Task: estimate the HSE06 ΔSCF result for an O atom (bonded to 1 H at 0.98 Å, 1 Al at 1.94 Å and 1 Ga at 1.94 Å; bonded to the added H; 0.9 Å into the amorphous InGaZnO4 from the interface) at a Ga vacancy with added 2 H (charge -1; 2.0 Å into the amorphous InGaZnO4 from the interface) in a stack of a-Al2O3 on a-InGaZnO4 (remark: atoms' shifts narrowly missed their lab check; one small model of the interface; includes a wider rearrangement of the stack; a lower structure may be missing).
Answer: O 1s CLS vs. mean BE inside defect-free a-InGaZnO4 0.69 eV

Q: What does r2SCAN ΔSCF on HSE06 geometries give for an O atom (bonded to 2 Si at 1.63 to 1.65 Å with an angle of 143°; 4.8 Å from the defect's centre; 0.6 Å into the amorphous SiO2 from the interface) at a regular Si-Si bond with added S (charge 0; 1.6 Å into the Si from the interface) in a stack of Si(001)–SiO2 interface model 2 (remark: atoms' shifts narrowly missed their lab check; one small model of the interface; the passivant doesn't stay bonded at the defect; the named bond stays whole, and another breaks)?
A: The E_B(O 1s, with defect) − E_B(O 1s, same atom without defect) is -0.11 eV.

Q: What does PBEsol ΔSCF on r2SCAN geometries give for an O atom (bonded to 3 Hf at 2.07 to 2.27 Å; 2.3 Å from the defect's centre; 4.7 Å into the monoclinic HfO2(010) from the electrode's outer plane) at an O vacancy (4.3 Å into the monoclinic HfO2(010) from the electrode's outer plane) in a stack of monoclinic HfO2(010) between TiN(001) electrodes with 3.7 more O per nm² (remark: atoms' shifts narrowly missed their lab check; one small model of the interface; includes a wider rearrangement of the stack; the shift's zero is unsure by a few tenths of an eV)?
A: The O 1s core-level binding-energy shift ΔE_B from the mean peak position 3 to 5.5 Å from the metal in monoclinic HfO2(010) with the defect absent is 0.03 eV, the initial-state binding-energy shift ΔE_init of O 1s w.r.t. the site average in pristine m-HfO2(010) at a distance of 3 to 5.5 Å from the metal is 0.15 eV and the core-hole screening contribution to the O 1s BE shift, referenced to the average over sites 3–5.5 Å from the metal in defect-free m-HfO2(010) is -0.12 eV.

Q: What does r2SCAN ΔSCF give for an O atom (neighbours In at 2.09 Å (which has 6 O), In at 2.11 Å (6 O), In at 2.19 Å (5 O); 3.45 Å from the defect) at an O vacancy (charge 0; the missing O was bonded to 4 In; nearest metals In at 2.1 Å, In at 2.2 Å, In at 2.6 Å, In at 2.7 Å and Zn at 3.3 Å) in a-In-Zn-O (cation ratio In:Zn = 5:1) (remark: not checked against measurements; a learned potential made the glass; the structure isn't a minimum in HSE06)?
A: The core-electron binding energy shift ΔCEBE of O 1s from the O mean in the defect-free film is -0.92 eV.

Q: What does HSE06 ΔSCF on r2SCAN geometries give for an O atom (neighbours Zn at 1.92 Å (which has 3 O), In at 2.14 Å (5 O), Zn at 2.25 Å (4 O), In at 2.37 Å (3 O); 2.11 Å from the defect) at an O vacancy holding one H (charge -1; as H on metal; the missing O was bonded to 1 In, 1 Ga and 1 Zn; nearest metals Zn at 1.6 Å, Ga at 2.1 Å, In at 2.7 Å, In at 3.6 Å and In at 3.7 Å) in amorphous InGaZnO4 of low density (5.24 g/cm³) (remark: not checked against measurements; a learned potential made the glass; metals trap two of the electrons, and in HSE06 such forms are almost never as stable as charge +1; includes a lasting rearrangement of the glass; without the cell's charged background, about 0.2 eV higher per unit of positive charge)?
A: The core-electron binding energy shift ΔCEBE of O 1s from the O mean in the defect-free film is -0.17 eV.

Task: estimate the HSE06 ΔSCF on r2SCAN geometries result for an O atom (neighbours Ga at 1.86 Å (which has 4 O), Zn at 1.91 Å (4 O), In at 2.13 Å (3 O); 3.41 Å from the defect) at an O vacancy (charge 0; the missing O was bonded to 1 In, 1 Ga and 2 Zn; nearest metals In at 1.5 Å, Zn at 2.2 Å, Zn at 2.3 Å, Ga at 2.7 Å and Zn at 3.5 Å) in a-In–Ga–Zn–O with cation ratio In:Ga:Zn = 1:1:2 (remark: not checked against measurements; a learned potential made the glass).
Answer: core-electron binding energy shift ΔCEBE of O 1s from the O mean in the defect-free film -0.49 eV

Q: What does HSE06 ΔSCF on r2SCAN geometries give for a Sn atom occupying a Ti lattice site in anatase TiO2 [I41/amd, tetragonal] (charge 0, atom: O with 2 Ti at 1.96 Å and 1 Sn at 2.06 Å, 2.1 Å from the defect) (remark: such values missed their lab check)?
A: The binding-energy shift of the O 1s photoemission peak from its position in the defect-free material is -0.04 eV.

Task: estimate the LAK ΔSCF on r2SCAN geometries result for an O atom (neighbours In at 2.11 Å (which has 6 O), In at 2.11 Å (6 O), In at 2.14 Å (5 O); 3.44 Å from the defect) at interstitial H (charge -1; as H on metal; nearest metals In at 1.9 Å, In at 2.0 Å, Zn at 3.1 Å, Zn at 3.2 Å and In at 3.3 Å) in a-In–Ga–Zn–O with cation ratio In:Ga:Zn = 2:1:2 (remark: not checked against measurements; a learned potential made the glass; the structure isn't a minimum in HSE06; usually not the lowest form at this charge; without the cell's charged background, about 0.2 eV higher per unit of positive charge).
Answer: core-electron binding energy shift ΔCEBE of O 1s from the O mean in the defect-free film -0.67 eV

Task: estimate the PBEsol ΔSCF on HSE06 geometries result for an O atom (bonded to 2 Si at 1.63 to 1.64 Å with an angle of 136°; 2.5 Å from the defect's centre; 0.6 Å into the amorphous SiO2 from the Si/SiO2 interface at the channel's upper face) at interstitial H (charge +1; 1.3 Å into the amorphous SiO2 from the Si/SiO2 interface at the channel's upper face) in a stack of HfO2/SiO2 bilayer on (001) silicon (remark: atoms' shifts narrowly missed their lab check; one small model of the interface; not converged with the cell's size).
Answer: shift in the oxygen 1s binding energy from its average in the interior of the amorphous SiO2 on the channel's upper face in the structure without the defect -0.55 eV and initial-state part of the O 1s shift (relative to the mean line inside the amorphous SiO2 on the channel's upper face without the defect) 0.25 eV

Task: estimate the r2SCAN ΔSCF result for an O atom (neighbours Ga at 1.87 Å (which has 4 O), In at 2.13 Å (4 O), In at 2.28 Å (6 O), In at 2.40 Å (6 O); H at 2.15 Å; 2.15 Å from the defect) at an O vacancy holding one H (charge -1; as H on metal; the missing O was bonded to 2 In and 2 Ga; nearest metals In at 1.5 Å, Zn at 1.7 Å, In at 2.3 Å, Ga at 2.8 Å and Ga at 3.7 Å) in amorphous In-Ga-Zn oxide (In:Ga:Zn = 4:2:3) (remark: not checked against measurements; a learned potential made the glass; metals trap two of the electrons, and in HSE06 such forms are almost never as stable as charge +1; without the cell's charged background, about 0.2 eV higher per unit of positive charge).
Answer: core-electron binding energy shift ΔCEBE of O 1s from the O mean in the defect-free film -0.20 eV

Q: What does r2SCAN ΔSCF on HSE06 geometries give for an O atom (bonded to 2 Si at 1.61 to 1.62 Å with an angle of 150°; 2.3 Å from the defect's centre; 6.5 Å into the amorphous SiO2 from the interface) at an O vacancy (charge +1; spin moment 1 μB; 5.9 Å into the amorphous SiO2 from the interface) in a stack of a-Al2O3 on a-SiO2 (remark: atoms' shifts narrowly missed their lab check; one small model of the interface; the mean of any spin-split line)?
A: The E_B(O 1s, with defect) − E_B(O 1s, same atom without defect) is 0.73 eV.

Q: What does PBEsol ΔSCF on r2SCAN geometries give for the vacancy-Si pair (V_{O}–Si_{Hf}) in ordered Hf0.5Zr0.5O2 [Pc, monoclinic] (polar orthorhombic phase, Hf and Zr in alternate (001) planes, charge +2, on the O site with 2 Hf at 2.04 to 2.14 Å and 1 Zr at 2.17 Å, atom: O with 1 Si at 1.68 Å, 2 Zr at 2.24 to 2.74 Å and 1 Hf at 2.77 Å, 1.7 Å from the defect) (remark: such values missed their lab check)?
A: The O 1s binding energy shift with respect to the corresponding site in the pristine bulk is 0.54 eV and the O 1s XPS chemical shift vs. the mean of all oxygen sites in the defect-free crystal is 0.77 eV.

Q: What does PBEsol ΔSCF on r2SCAN geometries give for S on O's site next to a vacancy of Zn in wurtzite ZnO [P63mc] (charge 0, atom: O with 1 S at 1.76 Å and 3 Zn at 2.07 to 2.18 Å, 1.7 Å from the defect) (remark: such values missed their lab check)?
A: The binding-energy shift of the O 1s photoemission peak from its position in the defect-free material is 1.23 eV.

Q: What does PBEsol ΔSCF on HSE06 geometries give for an O atom (bonded to 3 Al at 1.76 to 1.86 Å; 2.9 Å from the defect's centre; 1.3 Å into the amorphous Al2O3 from the interface at the N face (000-1) of Al0.25Ga0.75N) at an O vacancy (charge 0; 3.9 Å into the amorphous Al2O3 from the interface at the N face (000-1) of Al0.25Ga0.75N) in a stack of Al2O3 on Al0.25Ga0.75N(0001) (remark: atoms' shifts narrowly missed their lab check; one small model of the interface; the glass has partly ordered)?
A: The E_B(O 1s, with defect) − E_B(O 1s, same atom without defect) is -0.30 eV, the initial-state O 1s binding energy shift relative to the same atom in the defect-free structure is -0.09 eV and the contribution of final-state screening to the oxygen 1s XPS shift compared with the same atom without the defect is -0.21 eV.

Q: What does HSE06 ΔSCF on r2SCAN geometries give for an O atom (of a hydroxyl; neighbours Zn at 2.03 Å (which has 5 O), In at 2.11 Å (6 O), Zn at 2.23 Å (6 O); H at 0.967 Å; 0.97 Å from the defect) at interstitial H (charge +1; as a hydroxyl; nearest metals Zn at 2.4 Å, In at 2.4 Å, Zn at 2.5 Å, Zn at 2.7 Å and Zn at 2.7 Å) in a-In–Ga–Zn–O with cation ratio In:Ga:Zn = 1:3:2 (remark: a learned potential made the glass; without the cell's charged background, about 0.2 eV higher per unit of positive charge)?
A: The core-electron binding energy shift ΔCEBE of O 1s from the O mean in the defect-free film is 1.42 eV.

Task: estimate the HSE06 ΔSCF on r2SCAN geometries result for an O atom (neighbours Ga at 1.82 Å (which has 4 O), Ga at 1.88 Å (6 O), Ga at 2.07 Å (5 O); 2.54 Å from the defect) at interstitial H (charge -1; as H on metal; nearest metals Ga at 1.8 Å, In at 2.0 Å, In at 2.7 Å, In at 3.0 Å and Ga at 3.0 Å) in amorphous In-Ga-Zn oxide (In:Ga:Zn = 2:2:1) (remark: not checked against measurements; a learned potential made the glass; usually not the lowest form at this charge; without the cell's charged background, about 0.2 eV higher per unit of positive charge).
Answer: core-electron binding energy shift ΔCEBE of O 1s from the O mean in the defect-free film -0.08 eV

Task: estimate the PBEsol ΔSCF on r2SCAN+rVV10 geometries result for an O atom (bonded to C; one of 3 alike) of intact adsorbed Mo(CO)6 on Co(0001) (clean surface) (1.19 nm⁻² coverage) (remark: not checked against measurements; at best metastable, as a reacted form is lower; a charge-transfer final state, so the main line may lie higher).
Answer: O 1s XPS chemical shift (work function of the adsorbate-free surface added) from O bound to C in gas-phase molybdenum hexacarbonyl -2.27 eV

Task: estimate the r2SCAN ΔSCF result for interstitial C in α-Al2O3 [R-3c] (charge +4, atom: O with 1 C at 1.43 Å and 3 Al at 1.93 to 2.16 Å, 1.4 Å from the defect) (remark: such values missed their lab check; metastable, as the same atoms form a lower defect).
Answer: binding-energy shift of the O 1s photoemission peak from its position in the defect-free material 3.68 eV, initial-state contribution to the O 1s core-level shift relative to the perfect crystal 3.86 eV and final-state term of the O 1s CLS (referenced to the defect-free bulk) -0.18 eV

Task: estimate the PBEsol ΔSCF on HSE06 geometries result for an O atom (bonded to 1 Si at 1.67 Å and 3 Al at 1.94 to 2.19 Å; 0.8 Å into the amorphous Al2O3 from the interface at the Si face (0001) of 4H-SiC) in a stack of Al2O3/4H-SiC(0001) (remark: atoms' shifts narrowly missed their lab check; one small model of the interface).
Answer: O 1s binding energy shift relative to the average inside the amorphous Al2O3 -0.28 eV, O 1s binding energy shift without final-state screening, measured from the average line inside the amorphous Al2O3 0.25 eV and final-state contribution to the O 1s core-level shift relative to the mean line inside the amorphous Al2O3 -0.53 eV

Task: estimate the HSE06 ΔSCF result for an O atom (bonded to 1 Al at 1.81 Å and 4 Hf at 2.06 to 2.71 Å; 2.3 Å from the defect's centre; 0.5 Å into the amorphous HfO2 from the interface) at an O vacancy (charge -1; spin moment 1 μB; 1.7 Å into the amorphous HfO2 from the interface) in a stack of a-HfO2 on a-Al2O3 (remark: atoms' shifts narrowly missed their lab check; one small model of the interface; the mean of any spin-split line; includes a wider rearrangement of the stack).
Answer: O 1s CLS vs. mean BE inside defect-free a-HfO2 0.36 eV

Task: estimate the HSE06 ΔSCF on r2SCAN geometries result for an O atom (neighbours Ga at 1.92 Å (which has 5 O), In at 2.08 Å (6 O), In at 2.11 Å (6 O)) in a-In–Ga–Zn–O with cation ratio In:Ga:Zn = 2:1:1 (no defects, quench #4) (remark: not checked against measurements; a learned potential made the glass).
Answer: core-electron binding energy shift ΔCEBE of O 1s from the O mean in the defect-free film -0.59 eV

Q: What does HSE06 ΔSCF give for an O atom (bonded to 2 In at 1.97 to 2.01 Å and 1 Zn at 1.98 Å; 3.7 Å from the defect's centre; 1.0 Å into the amorphous InGaZnO4 from the interface) at an O vacancy with added H (charge +2; spin moment 1 μB; 1.4 Å into the amorphous InGaZnO4 from the interface) in a stack of a-SiO2 on a-InGaZnO4 (remark: atoms' shifts narrowly missed their lab check; one small model of the interface; the mean of any spin-split line; includes a wider rearrangement of the stack; atoms move off their sites; the passivant doesn't stay bonded at the defect)?
A: The O 1s CLS vs. mean BE inside defect-free a-InGaZnO4 is 0.23 eV.

Task: estimate the HSE06 ΔSCF on HSE06+D3(BJ) geometries result for an O atom (bonded to 4 Sn at 2.18 to 2.24 Å; 7.6 Å into the SnO from the interface) in a stack of amorphous Al2O3 on SnO(001) (remark: atoms' shifts narrowly missed their lab check; one small model of the interface).
Answer: O 1s chemical shift from the average binding energy in the bulk-like region of the SnO 0.00 eV

Task: estimate the r2SCAN ΔSCF on HSE06 geometries result for an O atom (bonded to 2 Si at 1.61 to 1.64 Å with an angle of 137°; 2.6 Å from the defect's centre; 5.4 Å into the amorphous SiO2 from the interface) at an O vacancy (charge 0; 4.7 Å into the amorphous SiO2 from the interface) in a stack of SiO2 on the (110) surface of Si0.75Ge0.25 constrained in plane to the silicon lattice (remark: atoms' shifts narrowly missed their lab check; one small model of the interface).
Answer: O 1s CLS vs. mean BE inside defect-free a-SiO2 -0.11 eV

Task: estimate the r2SCAN ΔSCF result for the vacancy-In pair (V_{O}–In_{Sn}) in rutile SnO2 (charge +1, atom: O with 2 Sn at 1.99 to 2.12 Å and 1 In at 2.09 Å, 2.1 Å from the defect) (remark: such values missed their lab check).
Answer: binding-energy shift of the O 1s photoemission peak from its position in the defect-free material 0.51 eV, initial-state contribution to the O 1s core-level shift relative to the perfect crystal 0.63 eV and final-state term of the O 1s CLS (referenced to the defect-free bulk) -0.12 eV

Q: What does r2SCAN ΔSCF on r2SCAN+rVV10 geometries give for an O atom (in HO2; bonded to O, and to 2 Ru of the surface) of reacted O2 (turned into HO2 (with H from the slab, on Ru)) on Ru(0001), with a full layer of H in fcc hollows (coverage 0.99 per nm²) (remark: not checked against measurements; other products may be lower)?
A: The O 1s BE shift from O with 2 bonded H neighbors in H2O vapor (WF of the adsorbate-free surface added) is -3.55 eV, the initial-state O 1s binding energy shift (vs. O bound to 2 H in gaseous H2O, work function of the adsorbate-free surface added) is 2.80 eV and the screening contribution ΔE_scr to the O 1s XPS shift from O with 2 H nearest neighbours in H2O vapour, after adding the surface's pre-adsorption work function is -6.35 eV.

Q: What does r2SCAN ΔSCF give for the H-Si pair (H_{i}–Si_{Hf}) in monoclinic HfO2 (charge +1, atom: O with 1 H at 0.99 Å, 3 Hf at 2.18 to 2.31 Å and 1 O at 2.69 Å, 1.0 Å from the defect) (remark: such values missed their lab check)?
A: The O 1s binding energy shift with respect to the corresponding site in the pristine bulk is 1.52 eV, the O 1s XPS chemical shift vs. the mean of all oxygen sites in the defect-free crystal is 1.76 eV, the O 1s initial-state CLS vs. the equivalent site in defect-free bulk is 0.91 eV and the final-state relaxation contribution to the O 1s BE shift from the perfect-lattice value at the same site is 0.61 eV.

Q: What does HSE06 ΔSCF on r2SCAN geometries give for an O atom (neighbours Zn at 1.88 Å (which has 4 O), Zn at 1.91 Å (4 O), Zn at 1.95 Å (5 O); 2.32 Å from the defect) at an O vacancy (charge 0; the missing O was bonded to 2 Ga and 2 Zn; nearest metals Ga at 1.4 Å, Ga at 1.6 Å, Zn at 2.1 Å, Zn at 2.6 Å and Ga at 3.4 Å) in amorphous Ga-Zn oxide (Ga:Zn = 2:1) (remark: not checked against measurements; a learned potential made the glass)?
A: The core-electron binding energy shift ΔCEBE of O 1s from the O mean in the defect-free film is -1.42 eV.

Task: estimate the r2SCAN ΔSCF result for an O atom (of a hydroxyl; neighbours Zn at 2.05 Å (which has 4 O), In at 2.39 Å (4 O), In at 2.64 Å (6 O); H at 0.977 Å; 0.98 Å from the defect) at interstitial H (charge -1; as a hydroxyl; nearest metals Zn at 2.3 Å, Zn at 2.5 Å, In at 2.6 Å, In at 2.6 Å and In at 2.9 Å) in a-In–Ga–Zn–O with cation ratio In:Ga:Zn = 3:1:2 (remark: a learned potential made the glass; it may ionize in a larger cell; metals trap two of the electrons, and in HSE06 such forms are almost never as stable as charge +1; without the cell's charged background, about 0.2 eV higher per unit of positive charge).
Answer: core-electron binding energy shift ΔCEBE of O 1s from the O mean in the defect-free film 0.76 eV

Q: What does PBEsol ΔSCF on r2SCAN+rVV10 geometries give for an O atom (bonded to C and Si, and to Ir of the surface) of intact adsorbed SiMe3(OMe) on Ir(111)-(2×2)-O (θ = 1/4, fcc sites) (0.98 nm⁻² coverage) (remark: not checked against measurements; a bond of the surface opens)?
A: The core-level O 1s binding-energy shift (relative to O bonded to C and Si in gaseous SiMe3(OMe), after adding the adsorbate-free surface's work function) is -0.16 eV.

Task: estimate the HSE06 ΔSCF on r2SCAN+rVV10 geometries result for an O atom (in H3O4Ru; bonded to Ru) of reacted RuO4 (split into ORu (on C and Si) and 3 × OH (with H from the slab, on Si)) on H-terminated 4H-SiC(0001) (one H per surface Si) (1.02 nm⁻² coverage) (remark: not checked against measurements; other products may be lower).
Answer: ΔBE(O 1s) vs. O bonded to Ru in RuO4(g) -5.45 eV

Q: What does r2SCAN ΔSCF give for an O atom (neighbours Zn at 1.83 Å (which has 3 O), Zn at 1.92 Å (4 O), In at 2.12 Å (6 O), Zn at 2.50 Å (5 O); 3.26 Å from the defect) at an O vacancy holding one H (charge +1; as H on metal; the missing O was bonded to 1 In and 2 Zn; nearest metals Zn at 1.8 Å, In at 2.0 Å, Zn at 3.0 Å, Zn at 3.1 Å and Ga at 3.1 Å) in amorphous In-Ga-Zn oxide (In:Ga:Zn = 1:1:4) (remark: not checked against measurements; a learned potential made the glass; without the cell's charged background, about 0.2 eV higher per unit of positive charge)?
A: The core-electron binding energy shift ΔCEBE of O 1s from the O mean in the defect-free film is 0.13 eV.